r²SCAN+rVV10 run on amorphous La2Si2O7, reaction Si-O + H2O → Si-OH + H-O of one molecule with one Si-O bond, at one 1.64 Å bond picked as typical, with the attacked Si bonded to 4 O, and the leaving O to 1 Si and 2 La at angles of 95° and 118° to the bond, at the transition state (remark: a learned potential made the glass; other bonds change too; the highest of 3 saddles; a higher saddle may lie on the way) finished: distance from the attacked Si to the leaving O = 2.32 Å, distance from the attacked Si to the molecule's O = 1.75 Å, distance from the molecule's O to the transferred H = 2.72 Å, distance from the leaving O to the transferred H = 0.97 Å